Calculated properties

formula; system; method; remark; quadrupole coupling C_Q of ¹⁷O [MHz]
InGaZnO₄ (amorphous, low density, 5.24 g/cm³); O atom (bonded to 1 In, 1 Ga and 1 Zn at 1.85 to 2.11 Å), undefected host, quenched structure no. 2; LAK on r2SCAN geometries; "such values missed their lab check; a learned potential made the glass"; 6.18